Simulation summary

Crystal  Space group  System  Functional  Remark  Result
TaPt4S10  C2/m, monoclinic  -3% (100) biaxial strain  PBE+D3(BJ)  doubtful  density of states within about 0.4 eV of the Fermi energy 0.259 states/eV per atom
SnPt2MoS8  Cm, monoclinic  -  DFT (LDA)  doubtful: the average over energy may be far from the value at the Fermi level itself, and can even change the other way  density of states within about 0.4 eV of the Fermi energy 0.324 states/eV per atom
BiPd  P21/c  -  SCAN  -  density of states within about 0.4 eV of the Fermi energy 0.449 states/eV per atom
Mo3VS8  P-6m2, hexagonal  (0001) in-plane biaxial strain of -4.5%, no out-of-plane cell relaxation  PBE+D3(BJ)  -  density of states within about 0.4 eV of the Fermi energy 0.217 states/eV per atom; spin polarization near the Fermi level -4.15 %; largest local spin magnetic moment μ_spin 0.234 μ_B; energy relative to the unstrained structure 65.08 meV per atom; mean in-plane stress (negative in compression) -14.64 GPa
TaMoS4  P-3m1, trigonal  -  r2SCAN+D3(BJ)  doubtful  density of states within about 0.4 eV of the Fermi energy 0.306 states/eV per atom
WRu3O8  Cmmm, orthorhombic  -  DFT (PBE)  -  density of states within about 0.4 eV of the Fermi energy 0.512 states/eV per atom
Ta2Al3C4  P6_3/mmc, hexagonal  at 10 GPa  DFT (PBEsol)  -  density of states within about 0.4 eV of the Fermi energy 0.135 states/eV per atom
SrHfBi2Sb2  Aem2, orthorhombic  -1.5% (100) biaxial strain  DFT (PBEsol)  -  density of states within about 0.4 eV of the Fermi energy 0.530 states/eV per atom; mean in-plane stress (negative in compression) -1.658 GPa
WSiC2  Cm, monoclinic  -0.8% (001) biaxial strain  DFT (r2SCAN)  -  density of states within about 0.4 eV of the Fermi energy 0.311 states/eV per atom; energy relative to the unstrained structure 2.489 meV per atom; mean in-plane stress (negative in compression) -4.193 GPa
NbMo3Se8  Pmm2, orthorhombic  -0.75% (001) biaxial strain  vdW-DF2  doubtful  density of states within about 0.4 eV of the Fermi energy 0.276 states/eV per atom
W3ReS4Se4  P3m1, trigonal  at 4 GPa  SCAN  -  density of states within about 0.4 eV of the Fermi energy 0.208 states/eV per atom
VFeNi6  Cmmm, orthorhombic  -  DFT (PBE)  -  density of states within about 0.4 eV of the Fermi energy 0.894 states/eV per atom; spin polarization near the Fermi level -29.90 %; largest local spin magnetic moment μ_spin 3.012 μ_B
Co3PtNi8  C2/m  -  DFT (PBEsol)  -  density of states within about 0.4 eV of the Fermi energy 1.367 states/eV per atom; spin polarization near the Fermi level -68.87 %; largest local spin magnetic moment μ_spin 1.743 μ_B
Ru5Ni3Ge4  Pmm2  on the lattice of Co5Ni3Ge4  DFT (r2SCAN)  -  density of states within about 0.4 eV of the Fermi energy 0.746 states/eV per atom
Ti3Nb2Al3  P6_3/mcm, hexagonal  -0.75% (10-10) biaxial strain  DFT (PBEsol)  -  density of states within about 0.4 eV of the Fermi energy 0.874 states/eV per atom; energy relative to the unstrained structure 1.221 meV per atom; mean in-plane stress (negative in compression) -1.212 GPa
Ag9InSnBi  Amm2, orthorhombic  ε_[100] = +0.75%, uniaxial  DFT (PBE)  -  density of states within about 0.4 eV of the Fermi energy 0.280 states/eV per atom
ordered Ta0.5Nb0.5N  P-6m2, hexagonal  -  DFT (LDA)  -  density of states within about 0.4 eV of the Fermi energy 0.102 states/eV per atom
ordered Si3.5Ge0.5C3  R3m, rhombohedral  at 2 GPa  rev-vdW-DF2  doubtful  density of states within about 0.4 eV of the Fermi energy 0.130 states/eV per atom
Hf5N5O2  C2/m, monoclinic  -  rSCAN  -  density of states within about 0.4 eV of the Fermi energy 0.096 states/eV per atom
WMo2ReS8  Pmm2, orthorhombic  +2.4% [010] uniaxial strain, lateral dimensions fixed  GFN1-xTB (tight binding)  doubtful: it relaxed to a cell whose proportions differ from the given one's by over 8%  density of states within about 0.4 eV of the Fermi energy 0.213 states/eV per atom; energy relative to the unstrained structure 2.188 meV per atom; tension-positive uniaxial stress 1.562 GPa
Co3Ni2Si10  C2/m, monoclinic  +2.4% (001) biaxial strain  DFT (PBE)  -  density of states within about 0.4 eV of the Fermi energy 0.244 states/eV per atom; energy relative to the unstrained structure 11.14 meV per atom; mean in-plane stress (negative in compression) 5.644 GPa
MoCrB4  P6/mmm  +1.5% uniaxial strain along [1-100]  DFT (PBE)  -  density of states within about 0.4 eV of the Fermi energy 0.452 states/eV per atom; largest local spin magnetic moment μ_spin 1.940 μ_B; energy relative to the unstrained structure 2.968 meV per atom; tension-positive uniaxial stress 7.664 GPa
CoPtSi2  Pm, monoclinic  at 12 GPa  DFT (r2SCAN)  -  density of states within about 0.4 eV of the Fermi energy 0.196 states/eV per atom
NaSb3O9  P6/mmm, hexagonal  +1% (0001) biaxial strain  DFT (PBE)  doubtful  density of states within about 0.4 eV of the Fermi energy 0.526 states/eV per atom